Computed values

| compound | system | method | remark | ¹⁷O quadrupole coupling C_Q (eQV_zz/h) [MHz] | EFG asymmetry parameter η |
|---|---|---|---|---|---|
| a-InGaZnO4 at a low density of 4.75 g/cm³ | O atom (bonded to 2 Ga and 1 Zn; 2.89 Å from the defect) at an O vacancy holding one H (charge +1; as H on metal; the missing O was bonded to 2 In and 1 Ga; nearest metals Ga at 1.7 Å, In at 2.1 Å, Zn at 3.3 Å, In at 3.4 Å and In at 3.6 Å) | DFT-r2SCAN | such values missed their lab check; a learned potential made the glass; includes a lasting rearrangement of the glass | 4.32 | 0.54 |